Computed values

Compound	Symmetry	Method	Formation enthalpy [eV/atom]
WLu6O12	R-3, #148	r2SCAN+D3(BJ)	-3.64